Simulation summary

At the PBE0-D3(BJ)//ωB97X-D3(BJ) level, gaseous TiHF (name: fluorohydridotitanium) (remark: not checked against measurements) shows a vertical ionization energy of 7.90 eV, an adiabatic ionization energy of 7.65 eV and a vertical electron affinity of 0.62 eV.
According to scalar-relativistic r²SCAN, an isolated pair of neutral C and Pt atoms (lowest electronic state found, head-on collision, by centre-of-mass energy) (remark: not checked against measurements) has a distance of closest approach (at 300 eV) of 0.651 Å, a distance of closest approach (at 1000 eV) of 0.4482 Å and a distance of closest approach (at 3000 eV) of 0.2986 Å.
According to rev-vdW-DF2, the surface reaction ScHCl$_{2}$_ads → ScCl$_{2}$_ads + H_ads on Al$_{3}$Sc(111), Al/Sc termination has a Sc-H distance in the transition state (breaking bond) of 2.78 Å, a magnitude of the transition state's imaginary frequency (rigid slab) of 390 cm-1, a net Bader charge on the adsorbate in the transition state of -0.80 e and a zero-point correction to the forward barrier of -0.03 eV.
At the ωB97X-D3(BJ) level, gaseous NbF5(PH3)⁻ (doublet, anion of: pentafluoro(phosphine)niobium) shows a Hirshfeld charge on the Nb atom of 0.68 e, a least positive Hirshfeld charge on one F atom of -0.40 e, a most positive Hirshfeld charge on one F atom of -0.33 e, a Hirshfeld charge on the phosphine ligand of 0.13 e, a Hirshfeld spin population on the Nb atom of 0.77 and a lowest Hirshfeld spin population on one F atom of 0.00.
At the DFT-r2SCAN level, H interstitial in 3:2:1 (In:Ga:Zn) amorphous In-Ga-Zn oxide (H in a hydroxyl, charge state q = -1, hydroxyl O attached to Ga at 1.88 Å and to In at 2.42 Å, next O 2.04 Å from this H) (remark: a learned potential made the glass; this method's wavenumbers just missed their lab check) shows a harmonic O-H stretch wavenumber of 3608 cm-1, a O-H bond length of 0.972 Å and a Bader charge of H of 0.58 e.
At the transition-state theory on optB88-vdW//r²SCAN+rVV10 level, the reaction [C4H3N]H* + Hf(NMe2)4 → [C4H3N]Hf(NMe2)3* + HNMe2 (Hf(NMe2)4 = tetrakis(dimethylamido)hafnium) at a full inhibitor layer of pyrrole (bound by pyrrole → C4H4N* + ½ H2; 4.7 per nm²) on W(110) (clean surface) (supercell area 1.48 nm², p$_{gas}$ = 10 Pa) (remark: not checked against measurements; an unconfirmed saddle; with estimated vibrations) shows a Arrhenius activation energy of the reaction from the adsorbed state (250 °C) of 1.39 eV, a log10 of the rate constant of the reaction from the adsorbed state in s⁻¹ (250 °C) of -4.8, a log10 of the reverse rate constant in s⁻¹ (250 °C) of 6.8 and a log10 of the reaction probability per collision (250 °C) of -12.7.
At the LAK on r²SCAN geometries level, an In atom (bonded to 5 O; 3.10 Å from the defect) at interstitial H (charge -1; as H on metal; nearest metals Zn at 1.6 Å, In at 2.5 Å, Zn at 2.7 Å, Zn at 3.0 Å and In at 3.1 Å) in amorphous InGaZnO4 of low density (4.75 g/cm³) (remark: such values missed their lab check, which had only other elements; a learned potential made the glass; usually not the lowest form at this charge; includes a lasting rearrangement of the glass) shows a quadrupole coupling C_Q of ¹¹⁵In of -147 MHz.
According to PBEsol + Boltzmann transport, CrB-type ZrAl (Cmcm) (remark: the same calculation in r2SCAN missed its lab check) has a phonon-limited resistivity at 673 K (along a) of 44.8 μΩ cm, a phonon-limited resistivity at 673 K (along b) of 132 μΩ cm, a phonon-limited resistivity at 673 K (along c) of 110 μΩ cm and a phonon-limited resistivity at 673 K (averaged over directions) of 76.9 μΩ cm.
At the rev-vdW-DF2 level, the band of the symmetric stretch of H bonded to B and Ge (mixed with the antisymmetric stretch of H bonded to B and Ge; one mode per cell) at the reacting site after the step B2H6(g) → BH3* + BH3(g) (at the two atoms of one dimer (bare Ge and bare Ge)) on otherwise H-covered Si(001)-2×1, with its top layer of Ge (2.4 nm² cell) (remark: the product may have lower forms) shows a harmonic wavenumber of 1506 cm-1.
At the LAK + Landauer transport level, the hcp Ru(0001) / 4 atomic planes of fcc Al(111) / hcp Ru(0001) junction (listed from the bottom up, strained by up to 2.8%, close-packed rows parallel) (remark: the same calculation in r2SCAN missed its lab check on sharp joins of pure metals; an idealized interface) shows a specific resistance of 1.65 fΩ m², a mean electron reflection probability of 73.5 % and a Landauer conductance per area of 0.4454 ×10¹⁵ S/m².
According to DFT-PBEsol, La migration by the interstitial mechanism in zinc-blende GaAs (F-43m) (path: the lowest for long-range travel, charge +3) has a migration barrier of 1.43 eV.
At the DFT-r2SCAN level, aluminum diffusing by the vacancy mechanism in MoN (Pnma, No. 62) (substituting for Mo, with an Mo vacancy partner, cell setting b < c < a, rich conditions bounded by the elemental phases or by spontaneous vacancy formation, other compounds neglected) (remark: this method missed its lab check; the perfect host can distort, which makes this less sure; a structure wasn't relaxed in its final electronic state; diffusion in real samples may be far faster) shows an activation energy of diffusion with equilibrium vacancies (Mo-rich) of 3.37 eV and an activation energy of diffusion with equilibrium vacancies (N-rich) of 2.34 eV.
According to r²SCAN+rVV10, a gain peak (mostly the N-H stretch of hydrogen-bonded NH bonded to Hf and Si) in the infrared difference spectrum (after less before, reacting groups only, field normal to the surface, 20 cm-1 line width) of the step N-H* + Hf(MeCp)2Me(OMe) → N-Hf(MeCp)2(OMe)* + CH4 on β-Si$_{3}$N$_{4}$(0001) with NH$_{2}$ and NH coverages of 6.0 and 6.0 nm⁻² (A$_{cell}$ = 1.5 nm²) (remark: such values missed their lab check in r2SCAN+rVV10; the product may have lower forms) has a harmonic wavenumber of 3312 cm-1.
At the scalar-relativistic r²SCAN level, a single gas-phase pair of neutral Fe and La atoms (lowest-energy spin-unrestricted solution found) shows an expectation value of S² (1.3 Å apart) of 0.75, an expectation value of S² (1.4 Å apart) of 0.75, an expectation value of S² (1.5 Å apart) of 0.75, an expectation value of S² (1.6 Å apart) of 0.75, an expectation value of S² (1.8 Å apart) of 0.76 and an expectation value of S² (2 Å apart) of 1.21.
According to PBE0-D4//rev-vdW-DF2, the sublimation 1/2 Zn2(C10H24N3O)2(Et)2(s) → ZnC12H29N3O(g) (C10H24N3O has SMILES CN(C)CC([O-])(CN(C)C)CN(C)C) (molecular solid, P$\bar{1}$, 1 f.u. per primitive cell) (remark: the same calculation in rev-vdW-DF2 missed its lab check on differences between like compounds) has a static sublimation energy (no vibrations) of 120.8 kJ/mol and a sublimation enthalpy at 298 K of 116.6 kJ/mol.
According to DFT-r2SCAN, a free-standing (010) slab, 2.34 nm thick, of NiSi (Pnma, No. 62) (14 monolayers, 300 K, transport along [100], projected onto atomic spheres) has a share of the ballistic conductance (layer 7 from the top, Ni/Si) of 7.0 %.